DFT results

At the DFT (LDA) level, TiCo<sub>5</sub>(1 0 0) surface [Cmmm] (7.0 Å film) (remark: doubtful) shows a net magnetic moment of 1.0 μB/atom.
At the hybrid DFT (HSE06) level, the (001) surface of FeCoNi [Pnma] (14.9 Å film) shows a net magnetic moment of 1.9 μB/atom.
According to DFT-PBEsol, CrPt<sub>5</sub>(0 1 0) surface [Cmmm] (11.7 Å film) has a net magnetic moment of 0.4 μB/atom.
According to r2SCAN+D3(BJ)-ATM, a two-dimensional structure of Hf<sub>3</sub>VS<sub>2</sub>Se<sub>6</sub> [Cm] (2 layers) has a net magnetic moment of 0.1 μB/atom.
At the DFT-PBEsol level, Ba<sub>3</sub>IrO<sub>6</sub>(0 1 0) surface [C2/m] (6.0 Å film) (remark: not the ground state) shows a net magnetic moment of 0.3 μB/atom.
At the mTASK level, NaCl-type plutonium antimonide(0 0 1) surface (6.1 Å film) shows a net magnetic moment of 2.5 μB/atom.
According to BEEF-vdW, the (010) surface of Co2Pt6Ni [Fmmm] (11.2 Å film) has a net magnetic moment of 0.8 μB/atom.
At the r2SCAN+rVV10 level, SrReF<sub>6</sub>(1 1 0) surface [Fm-3m] (9.2 Å film) shows a net magnetic moment of 0.4 μB/atom.
According to DFT-PBEsol, a (11-20)-oriented slab of CoNiCu<sub>3</sub> (about 7 Å thick, with Ru for the outermost Co) has a net magnetic moment of 0.3 μB/atom.
According to HISS, the (311) surface of MoO2 [Fm-3m] (8.9 Å film) has a net magnetic moment of 0.7 μB/atom.
At the PBEsol+SOC level, FeCoNi<sub>3</sub> [Cm] shows a net magnetic moment of 1.2 μB/atom.
According to optPBE-vdW, BaMn2C2 [I4/mmm] has a net magnetic moment of 0.4 μB/atom.
According to HSE03, a (11-20)-oriented slab of PdNi (about 8 Å thick) has a net magnetic moment of 0.6 μB/atom.
At the hybrid DFT (HSE06) level, Ru<sub>3</sub>Co<sub>2</sub>Ni<sub>2</sub>(0 1 0) surface [Cm] (6.4 Å film) (remark: doubtful: the run may have ended in a false, metastable or unconverged electronic or spin state) shows a net magnetic moment of 1.5 μB/atom.
According to DFT-PBEsol, the (001) surface of NiPt [I41/amd] (5.7 Å film) has a net magnetic moment of 0.4 μB/atom.
According to r2SCAN+rVV10, Sr2NiO3Cl [P4/nmm] has a net magnetic moment of 0.1 μB/atom.